Within r2SCAN+rVV10, C$_{12}$H$_{32}$Br$_2$NiO$_4$S$_6$ (space group P$\bar{1}$) is found to have a magnetic moment of 0.00 μB/atom.